Calculated properties

RhPd₂ in I4/mmm | r2SCAN meta-GGA | formation energy 0.1 eV per atom
Rb₂NbPdS₄ in Fddd | r2SCAN+rVV10 | formation energy -1.2 eV per atom
BaAg(SeO₃)₂ in C2/c | r2SCAN meta-GGA | formation energy -1.3 eV per atom
UCl₂F₂ in C2/m | r2SCAN+rVV10 | formation energy -3.0 eV per atom
LaBeGe₂ in Cmcm | r2SCAN meta-GGA | formation energy -0.6 eV per atom
PdAu₃Zn₄ in Pmma | r2SCAN meta-GGA | formation energy -0.3 eV per atom
TlCoPuCl₆ in Cc | r2SCAN+U | formation energy -1.7 eV per atom
Ba3Pd2Sb3 in Cmcm | r2SCAN+rVV10 | formation energy -1.0 eV per atom
Sn₃Bi₂As₆ in R3m | r2SCAN+rVV10 | formation energy 0.0 eV per atom
NaYb₂OsO₆ in Pmn2₁ | r2SCAN meta-GGA | formation energy -2.4 eV per atom
KMnZrSe3 in Cmcm | r2SCAN+rVV10 | formation energy -1.4 eV per atom
Y8PTe4Se3 in R-3m | r2SCAN+rVV10 | formation energy -1.8 eV per atom
Ba2CaAg2CuF14 in C2/c | r2SCAN+U | formation energy -2.7 eV per atom
CuInV₄S₈ in I4̄m2 | r2SCAN meta-GGA | formation energy -1.1 eV per atom
CrSnS₃ in R3̄ | r2SCAN+rVV10 | formation energy -0.7 eV per atom
Cs2Au2UTe4 in C2/m | r2SCAN+rVV10 | formation energy -0.9 eV per atom
PtAlTaO₆ in P4₂nm | r2SCAN meta-GGA | formation energy -2.3 eV per atom
Ra₂CuO₃ in Immm | r2SCAN+U | formation energy -2.1 eV per atom
RbLi2TaSe4 in Ama2 | r2SCAN+rVV10 | formation energy -1.2 eV per atom
LiPdCl₄ in P2₁/c | r2SCAN+rVV10 | formation energy -1.1 eV per atom
ErGa2 in P6/mmm | r2SCAN meta-GGA | formation energy -0.7 eV per atom
CsTlHgSe₂ in P2/c | r2SCAN+rVV10 | formation energy -0.7 eV per atom
Zr₂N in I4₁/amd | r2SCAN meta-GGA | formation energy -1.4 eV per atom
SbP₄O₁₂ in P2₁ | r2SCAN meta-GGA | formation energy -2.0 eV per atom